Computed values

| compound | symmetry | method | bulk modulus [GPa] |
|---|---|---|---|
| Al₃BN₂As₂ | P3m1, No. 156 | HSE06 | 131 |